Computed values

| compound | symmetry | case | functional | remark | result |
|---|---|---|---|---|---|
| amorphous gallium zinc oxide with an atomic Ga:Zn ratio of 2:1 | - | Ga atom (bonded to 4 O; 3.09 Å from the defect) at an O vacancy (charge +2; the missing O was bonded to 2 Ga and 1 Zn; nearest metals Ga at 2.1 Å, Zn at 2.1 Å, Ga at 2.5 Å, Zn at 2.8 Å and Ga at 3.1 Å) | r2SCAN | such values missed their lab check; a learned potential made the glass; includes a lasting rearrangement of the glass | gallium-71 quadrupolar coupling C_Q 24.1 MHz; ηQ 0.12 |
| MoSi2N4 homobilayer, layers parallel, sliding from AbBcBbA BcCaCcB into AbBcBbA CaAbAaC stacking | - | under a vertical pressure of 1 GPa, sites lettered from the bottom, anions in capitals | optB86b-vdW | not checked against measurements | energy per unit length of a shear soliton (FK model) 1.742 eV/nm; tensile domain wall energy (Frenkel-Kontorova model) 2.921 eV/nm; domain wall width w_tensile (FK model) 10.66 nm |
| cleavage of the Ta–O bond by H3PO4 in water for the TaO(OH)2-OTaO(OH)2 cluster model of Ta2O5 | - | 3 further explicit waters, etchant at 1 mol/L, a path on which the metal first binds the new group | ωB97M-V/SMD//B3LYP-D4 | this method missed its lab check; the metal has fewer neighbors than in many solids, so may react far more easily than its film; the metal may hold too few waters; ωB97M-V's barriers on metals are below measured ones; forms with a further bridge, which can be much lower, were left out | gas-phase electronic contribution to the activation free energy at 25 °C 156.3 kJ/mol; continuum solvation correction ΔΔG_solv to the free-energy barrier at 25 °C -92.8 kJ/mol; ZPE correction to the activation free energy at 25 °C -3.1 kJ/mol; thermal enthalpy component of the free energy barrier at 25 °C -2.3 kJ/mol; −TΔS contribution to ΔG‡ at 25 °C 2.4 kJ/mol |
| one P atom on free-standing pristine monolayer 1H-MoS2 | - | where it lands | r²SCAN+rVV10 | - | distance from the midplane of the sheet 3.56 Å; net Bader charge of phosphorus 0.38 e; local magnetic moment of P (PAW sphere) 0.36 Bohr magnetons; smallest separation between the guest phosphorus and any sulfur atom of the host sheet 2.00 Å; maximum displacement of the membrane atoms 0.04 Å; total spin magnetic moment 1 Bohr magnetons |
| zinc blende GaAs | - | V_Ga–Se_As center, charge -1, spin 1/2, about Cs symmetry, nucleus: Ga with 4 As at 2.43 to 2.47 Å, 2.43 Å from the atom with the most spin, mean of 2 alike | DD-PBE0 on HSE06 geometries | probably depends on the cell's size | N↑ − N↓ in the atom's Voronoi cell 0.008 electrons |
| cubic Mg3CdTe4 | P-43m | Na_Cd, an ordered alloy | DD-RSH-CAM | not converged with the cell's size; a lower state may be missing; a charge may not be stable; this method missed its lab check on levels | FWHM at 300 K of the luminescence from electron capture by a centre of charge 0 0.38 eV |
| tetragonal SrTiO3 | - | Mg_Ti, net spin 0 μB at charge 0 and 1 μB at charge -1, in a metastable form at charge -1 | HSE06 | one charge is never the lowest (negative U); depends on the cell's size; may include a distortion of the host itself | ΔQ (0/-1) 5.69 amu^½ Å; max. atomic displacement, 0/-1 0.95 Å |
| Cu2O | Pn-3m | Cl on O's site next to a vacancy of O, in its lowest form at each charge | HSEsol | not checked against measurements | lowest principal value of the force dipole tensor at defect charge q = -1, Fermi level at the top of the valence band (positive when it dilates the crystal) -14.4 eV; intermediate principal value of the force dipole tensor (elastic dipole, positive for dilation of the crystal) in the -1 charge state, EF at the valence band top -10.7 eV; largest principal value of the elastic dipole tensor in charge state -1 with the Fermi level at the VBM (positive for lattice expansion) -3.4 eV |
| 4H-SiC | - | pair made of vanadium replacing Si and Ga replacing Si, 4H polytype, charge 0, on the Si site with 4 C at 1.89 to 1.90 Å and the Si site with 4 C at 1.88 to 1.89 Å | r2SCAN | such values missed their lab check | initial-state C 1s core-level binding energy shift relative to the pristine crystal for an atom 1.2 Å from the defect center 0.12 eV; carbon 1s initial-state chemical shift in binding energy, referenced to the perfect lattice and averaged over the 2 atoms in the lower-valued of 2 distinct sets lying 2.5 Å from the centre of the defect -0.46 eV; initial-state C 1s core-level binding energy shift relative to the pristine crystal, averaged over 2 atoms at 2.5 Å from the defect center (higher value of 2 inequivalent site types at that distance) 0.24 eV; Si 2p binding-energy shift from the defect-free crystal in the initial-state approximation (average of 2 atoms 2.7 Å from the defect center) -0.04 eV; initial-state C 1s core-level binding energy shift relative to the pristine crystal for an atom 3.3 Å from the defect center 0.27 eV; initial-state C 1s core-level binding energy shift relative to the pristine crystal for an atom 3.4 Å from the defect center -0.37 eV |
| gaseous BMe2(hfac) | - | name: (hexafluoroacetylacetonato)dimethylborane | G0W0@ωB97X-D3(BJ)//ωB97X-D3(BJ) | - | electron binding energy of occupied level 19, numbered downward from the highest with degenerate levels taken together 19.8 eV |
| rutile SnO2 | P42/mnm | N on O's site next to Sb on Sn's site, in its lowest form at each charge | DD-r²SCAN | the supercell may bias an open shell's anisotropy; not checked against measurements | dΔE_f/dε for (001) in-plane biaxial strain (positive in tension), q = +1, εF = 0 at the VBM 5 meV/%; slope of defect formation energy vs. tensile strain, uniaxial stress along [100], charge +1, Fermi level at the valence band edge 1 meV/% |
| amorphous HfO2 with 6.7 F atoms/nm² | - | surface Hf atom (bonded to 5 O and F, and to F of the adsorbate; 3.1 Å below the adsorbate-free surface's top heavy atom) beside intact adsorbed BF3, coverage 0.84 per nm² | PBEsol ΔSCF on r²SCAN+rVV10 geometries | its lab check passed, but had no case like this; one small patch, and a learned potential made the glass; the surface is metastable, as it has a lower form; its calibration, in a metal, may not carry over; less sure for a transition metal in a compound | Hf 4f7/2 binding energy (referenced to the vacuum level of the adsorbate-free surface, calibrated to one measured line) 22.39 eV |